Within r2SCAN+rVV10, C17H15N3OS (P-1) is found to have a mean Bader basin volume V_Bader of C of 9.7 Å³, a mean Bader basin volume V_Bader of H of 6.3 Å³, a mean Bader basin volume V_Bader of O of 13.2 Å³, a mean Bader basin volume V_Bader of N of 13.1 Å³ and a mean Bader basin volume V_Bader of S of 25.6 Å³.